First-principles data

[GGA-PBEsol] Mn2FeCo in P4/mmm, +2% uniaxial strain along [001], other dimensions held (remark: doubtful): total DOS at the Fermi energy = 0.874 states/eV per atom
[PW91] AgAu7 in #47, [001] axis strained by +1.5%, remaining dimensions unchanged: total DOS at the Fermi energy = 0.299 states/eV per atom